Simulation summary

Crystal	Symmetry	Functional	Computed energy band gap [eV]
Ti<sub>4</sub>Ir	I4/m	TM	0.00